Computed values

[r2SCAN ΔSCF on r2SCAN+rVV10 geometries] hydroxylated monoclinic ZrO2(-111), with 4.5 bridging OH per nm², surface Zr atom (bonded to 6 O, and to S of the adsorbate; 1.2 Å below the adsorbate-free surface's top heavy atom) beside reacted HexSH (split into C6H13S (on Zr) and H (on O)), coverage 0.75 per nm² (remark: its lab check passed, but had no case like this; other products may be lower; less sure for a transition metal in a compound): Zr 3d5/2 binding energy shift relative to the substrate peak = -0.07 eV, initial-state part of BE(Zr 3d5/2) − BE(substrate Zr 3d5/2) = 0.04 eV, final-state relaxation term in BE(Zr 3d5/2) − BE(substrate Zr 3d5/2) = -0.11 eV